DFT results

* hydroxylated monoclinic HfO2(001), with 7.6 bridging OH per nm², then modified (OH replaced by Cl: 1.9 per nm²), recoil ejection of HfCl from the surface, kick along the outward normal to the group HfCl as a whole, which has 5 Hf-O bonds to the surface and whose Hf lies 2.25 Å below the highest atom, 1.06 nm² cell at 0 K, one trajectory after a recoil of 20.37 eV, the departing fragment being the kicked atoms with any ligands that hung on them, less any that have broken away: r2SCAN molecular dynamics (remark: may be off, as the trajectory didn't conserve energy well) restoring force on the departing fragment at 119.05 fs 4.45 eV/Å, restoring force on the departing fragment at 146.44 fs 1.36 eV/Å, restoring force on the departing fragment at 177.94 fs 0.02 eV/Å, restoring force on the departing fragment at 209.44 fs -1.52 eV/Å, restoring force on the departing fragment at 237.94 fs 0.73 eV/Å, restoring force on the departing fragment at 267.94 fs 2.55 eV/Å